DFT results

When MoTiC2 (10-10) (R-3m) (film 5.3 angstroms in thickness) is calculated with DFT-PBEsol, the average DOS within approximately ±0.2 eV of the Fermi level is 0.547 states/eV per atom.
We ran hybrid DFT (HSE06) on the (101) surface of BaRh2Ge2 (I4/mmm) (7.9 Å film) and found that its average DOS within approximately ±0.2 eV of the Fermi level is 0.477 states/eV per atom.
When Sc2Sb (P4/nmm) is calculated with SOGGA, the average DOS within approximately ±0.2 eV of the Fermi level is 0.896 states/eV per atom.
When Ir5CuAl4 (P4/mmm) is calculated with DFT (LDA), the average DOS within approximately ±0.2 eV of the Fermi level is 0.275 states/eV per atom.
We ran DFT (r2SCAN) on MoTi3 (110) (Imma) (film 9.0 angstroms in thickness) and found that its average DOS within approximately ±0.2 eV of the Fermi level is 1.369 states/eV per atom.
We ran hybrid DFT (HSE06) on Ni2PdCo (P-6m2) and found that its average DOS within approximately ±0.2 eV of the Fermi level is 0.410 states/eV per atom, its spin polarisation in the vicinity of the Fermi level is -41.37 % and its largest on-site spin moment is 2.194 μB.
We ran DFT (r2SCAN) on AlMo2C (11-20) (R3m) (film 9.0 angstroms in thickness) and found that its average DOS within approximately ±0.2 eV of the Fermi level is 0.708 states/eV per atom.
When Au2ThSi2 (I4/mmm) is calculated with hybrid DFT (HSE06), the average DOS within approximately ±0.2 eV of the Fermi level is 0.244 states/eV per atom.
When Pt2La3Ge4 (010) (C2/m) (film 4.3 angstroms in thickness) is calculated with DFT (r2SCAN), the average DOS within approximately ±0.2 eV of the Fermi level is 0.759 states/eV per atom.
When AgZr4 (101) (I4/mmm) (film 9.4 angstroms in thickness) is calculated with DFT (r2SCAN), the average DOS within approximately ±0.2 eV of the Fermi level is 1.143 states/eV per atom.
When PtLa2Si2 (010) (C2/m) (film 4.3 angstroms in thickness) is calculated with DFT-PBEsol, the average DOS within approximately ±0.2 eV of the Fermi level is 0.776 states/eV per atom.
We ran mBEEF on NbTa8 (110) (I4/mmm) (film 7.0 angstroms in thickness) and found that its average DOS within approximately ±0.2 eV of the Fermi level is 1.431 states/eV per atom.
We ran hybrid DFT (HSE06) on Zr6CN2 (10-10) (P-31m) (film 19.6 angstroms in thickness) and found that its average DOS within approximately ±0.2 eV of the Fermi level is 0.673 states/eV per atom.
We ran DFT (r2SCAN) on a (0001)-oriented slab of Al2Cu2Ni (film thickness ~10 Å, plane indexed on the ordered lattice, Mg replacing the outermost Al atoms) and found that its average DOS within approximately ±0.2 eV of the Fermi level is 0.563 states/eV per atom and its spin polarisation in the vicinity of the Fermi level is -18.31 %.
We ran mBEEF on the (010) surface of La2NiAgZn (P21/m) (9.0 Å film) and found that its average DOS within approximately ±0.2 eV of the Fermi level is 0.738 states/eV per atom.
When Nb2ZrN (P4/nmm) is calculated with DFT (LDA), the average DOS within approximately ±0.2 eV of the Fermi level is 0.736 states/eV per atom.